[r2SCAN+rVV10] a free-standing (001) film of 6 cation layers cut from polar orthorhombic (Pca21) HfO2, polar axis c, with 2 H2O taken up on each face per 26 Å² cell, faces named by its polarization as cut (remark: not checked against measurements; the film left that phase as it relaxed, and what it became depends on the search): separation of cation layers 1 and 2 (layer 1 at the face with positive polarization charge) = 2.765 angstrom, separation of cation layers 2 and 3 (layer 1 at the face with positive polarization charge) = 2.326 angstrom, separation of cation layers 3 and 4 (layer 1 at the face with positive polarization charge) = 2.807 angstrom, separation of cation layers 4 and 5 (layer 1 at the face with positive polarization charge) = 2.321 angstrom, separation of cation layers 5 and 6 (layer 1 at the face with positive polarization charge) = 2.777 angstrom
[r2SCAN+rVV10] a free-standing (111) film of 5 cation layers cut from cubic (Fm-3m) ZrO2, with 2 × (O replaced by 2 F) on each face per 45 Å² cell (remark: not checked against measurements; the film left that phase as it relaxed, and what it became depends on the search): cation sublattice layer spacing L1–L2 (L1 at the surface, both faces averaged) = 3.107 angstrom, cation sublattice layer spacing L2–L3 (L1 at the surface, both faces averaged) = 3.056 angstrom